{"compound": "hexagonal Pt2Si3(0001)/cubic Cu3Au(111) interface", "method": "r2SCAN+rVV10", "W_sep [J/m²]": 2.57, "shortest film–substrate distance [Å]": 2.29, "ΔΦ (film relative to the substrate) [eV]": -0.30}
{"compound": "tetragonal AlInAs2(112) [zincblende (110)]/cubic magnesium aluminate (110) interface", "method": "r2SCAN+rVV10", "W_sep [J/m²]": 1.39, "shortest film–substrate distance [Å]": 1.80, "interface dipole (ID) [eV]": 1.11}
{"compound": "Pbca HfO2(001) on I-43d Bi4Si3O12(100)", "method": "r2SCAN+rVV10", "W_sep [J/m²]": 1.24, "shortest film–substrate distance [Å]": 2.04, "interface dipole (ID) [eV]": 0.75}
{"compound": "tetragonal dimolybdenum boride (001)/bcc molybdenum(110) interface", "method": "r2SCAN+rVV10", "W_sep [J/m²]": 5.96, "shortest film–substrate distance [Å]": 2.21, "ΔΦ (film relative to the substrate) [eV]": 0.33}
{"compound": "orthorhombic germanium monosulfide (001)/tetragonal HgCdTe2(112) [zincblende (110)] interface", "method": "r2SCAN+rVV10", "W_sep [J/m²]": 0.21, "shortest film–substrate distance [Å]": 2.71, "interface dipole (ID) [eV]": 0.20}
{"compound": "hexagonal tungsten disulfide (0001)/tetragonal copper tungsten sulfide (001) interface", "method": "r2SCAN+rVV10", "W_sep [J/m²]": 0.29, "shortest film–substrate distance [Å]": 3.42, "interface dipole (ID) [eV]": 0.02}
{"compound": "tetragonal tin monoxide (001)/orthorhombic bismuth indate (110) interface", "method": "r2SCAN+rVV10", "W_sep [J/m²]": 0.24, "shortest film–substrate distance [Å]": 3.36, "interface dipole (ID) [eV]": -0.17}
{"compound": "orthorhombic germanium monosulfide (001)/tetragonal InGaAs2(100) [zincblende (110)] interface", "method": "r2SCAN+rVV10", "W_sep [J/m²]": 0.43, "shortest film–substrate distance [Å]": 2.49, "interface dipole (ID) [eV]": -0.01}
{"compound": "Ba(110) on AlN(10−10) (wurtzite structure)", "method": "r2SCAN+rVV10", "remark": "this method failed its lab check", "W_sep [J/m²]": 1.53, "work of adhesion (capped at twice the metal surface energy) [J/m²]": 0.80, "θ_c [°]": 0}
{"compound": "cubic rubidium oxide (111)/monoclinic yttrium sulfide (10-1) interface", "method": "r2SCAN+rVV10", "W_sep [J/m²]": 1.03, "shortest film–substrate distance [Å]": 2.00, "interface dipole (ID) [eV]": -2.08}
{"compound": "CuAu(101) on HfO2(−111) (baddeleyite structure)", "method": "r2SCAN+rVV10", "remark": "this method failed a lab check: a work of adhesion's change between two substrates", "W_sep [J/m²]": 0.87, "work of adhesion (capped at twice the metal surface energy) [J/m²]": 0.87, "θ_c [°]": 112}
{"compound": "Pb(111) on Ta2O5(110) (B-type pentoxide structure)", "method": "r2SCAN+rVV10", "remark": "this method failed a lab check: a work of adhesion's change between two substrates", "W_sep [J/m²]": 0.56, "work of adhesion (capped at twice the metal surface energy) [J/m²]": 0.56, "θ_c [°]": 78}
{"compound": "monoclinic Ta2Se3(10-1)/cubic rubidium germanium iodide (110) interface", "method": "r2SCAN+rVV10", "remark": "this method failed a lab check: work of separation", "W_sep [J/m²]": 0.21}
{"compound": "tetragonal tungsten monoboride (001)/γ-Li3PO4(100) interface", "method": "r2SCAN+rVV10", "remark": "this method failed a lab check: work of separation", "W_sep [J/m²]": 0.87}
{"compound": "interface between thallium(0001) and hafnium oxide (−111) (baddeleyite structure)", "method": "r2SCAN+rVV10", "remark": "this method failed a lab check: a work of adhesion's change between two substrates", "W_sep [J/m²]": 0.52, "work of adhesion (capped at twice the metal surface energy) [J/m²]": 0.52, "θ_c [°]": 84}
{"compound": "P-4m2 AlGaAs2(100) [zincblende (110)] on R-3m RbLuS2(10-14)", "method": "r2SCAN+rVV10", "W_sep [J/m²]": 0.70, "shortest film–substrate distance [Å]": 2.30, "interface dipole (ID) [eV]": 1.56}